When a hydrogen–zirconium defect pair (H$_\text{i}$–Zr$_\text{Hf}$) in monoclinic HfO$_{2}$ (space group P2$_{1}$/c) (charge 0, spin 1/2, about C1 symmetry, nucleus: O with 3 Hf at 2.13 to 2.26 Å and 1 Zr at 2.17 Å, 2.17 Å from the atom with the most spin) is calculated with HSE06 (remark: this charge is never the stable one), the ¹⁷O principal hyperfine coupling constant (smallest in magnitude) is 5.91 MHz, the ¹⁷O A-tensor eigenvalue of intermediate magnitude is 8.16 MHz, the principal component of A(¹⁷O) with the largest absolute value is -13.6 MHz and the core correction A$_{1c}$ to the ¹⁷O Fermi-contact hyperfine coupling is 3.53 MHz.

We ran LAK on r2SCAN geometries on an O atom (bonded to 2 Ga and 1 Zn at 1.80 to 2.12 Å) in amorphous Ga-Zn oxide (Ga:Zn = 2:1) (defect-free, quenched sample 3) (remark: such values missed their lab check; a learned potential made the glass) and found that its NQCC C_Q for ¹⁷O is 3.12 MHz.

We ran r2SCAN on PBEsol geometries on I randomly substituted for Al in Al (space group Fm-3m) (concentration of 2.9 per 100 host sites) (remark: many defects may have changed form on relaxing; a cell changed shape, which a film might not allow) and found that its g(E$_{F}$), electronic density of states per atom at the Fermi level is 0.40 states/(eV atom).

We ran r2SCAN on an O atom (bonded to 3 Ga; 3.81 Å from the defect) at interstitial H (charge -1; as a hydroxyl; nearest metals Ga at 2.5 Å, Zn at 2.6 Å, Zn at 2.7 Å, Zn at 2.8 Å and Ga at 2.8 Å) in amorphous Ga-Zn-O with Ga:Zn = 1:2 (remark: not checked against measurements; a learned potential made the glass; metals trap two of the electrons, and in HSE06 such forms are almost never as stable as charge +1; without the cell's charged background, about 0.2 eV higher per unit of positive charge; with the core hole its sign may differ) and found that its initial-state O 1s core-level binding energy shift relative to the O average in the defect-free film is 0.71 eV and its initial-state ΔBE(O 1s) vs. the same atom without the defect is -0.21 eV.

When the reaction Ir(hfac)(CO)$_{2}$* → Ir(CF$_{3}$C(O)CC(CF$_{3}$)O)(CO)$_{2}$* + H* on Ir(111) precovered with 5.6 CO per nm² (1.61 nm² cell, hfac: hexafluoroacetylacetonate) is calculated with optB88-vdW//rev-vdW-DF2 (remark: the same calculation in rev-vdW-DF2 missed its lab check on clean surfaces' barriers; it binds differently on the clean surface), the change in transition-state energy from the clean surface, with both energies relative to the gas is 0.94 eV.

We ran LAK ΔSCF on r2SCAN geometries on the amorphous phase of In-Ga-Zn-O with 2:1:1 cation stoichiometry (non-defective) (remark: such values missed their lab check; a learned potential made the glass) and found that its highest value over 8 quenched samples of the change in the mean O 1s less In 3d binding-energy difference relative to crystalline In$_{2}$O$_{3}$ is 0.11 eV, its between-sample variability (1 s.d.) of the shift in the mean O 1s binding energy referenced to In 3d, for 8 quenched samples is 0.04 eV, its Δ(mean ΔBE O 1s − Zn 2p) vs crystalline ZnO, mean of 8 quenched samples is -0.42 eV, its minimum over 8 quenched samples of the change in the average O 1s minus Zn 2p binding-energy separation relative to crystalline ZnO is -0.54 eV, its highest value over 8 quenched samples of the change in the mean O 1s less Zn 2p binding-energy difference relative to crystalline ZnO is -0.21 eV and its between-sample variability (1 s.d.) of the shift in the mean O 1s binding energy referenced to Zn 2p, for 8 quenched samples is 0.1 eV.

We ran harmonic transition-state theory on rev-vdW-DF2 on the reaction Sc(Me-amd)Cp2* → Sc(cyclo[CCHCHCHCH])(Me-amd)(Cp)* + H* on Al/Sc-terminated Al3Sc(111) precovered with 2.5 CH3CH(CH2)CH3 per nm² (2.03 nm² cell, Me-amd: N,N'-dimethylacetamidinate) (remark: this method missed its lab check on clean surfaces' barriers; may be too fast, as any rise to the separated fragments isn't counted) and found that its decadic logarithm of the forward rate coefficient in s⁻¹ at 200 °C is 0.5, its decadic logarithm of the forward rate coefficient in s⁻¹ at 300 °C is 2.8 and its decadic logarithm of the forward rate coefficient in s⁻¹ at 400 °C is 4.3.

When the band of the Si-N stretch of NH2 bonded to Si (mixed with the motion of the slab's own bonds; rock of NH2 bonded to Si; 7 modes per cell) at the reacting site after the step N-MoF5* + NH3 → N-MoF4(NH2)* + HF (earlier: MoF6 binds at N-H and loses F as HF; one surface proton had also moved) on β-Si$_{3}$N$_{4}$(0001) covered with NH$_{2}$ (6.0 nm⁻²) and NH (6.0 nm⁻²) (computational cell 1.5 nm² in area) is calculated with rev-vdW-DF2 (remark: the product may have lower forms), the average length of the stretching bonds is 1.723 Å.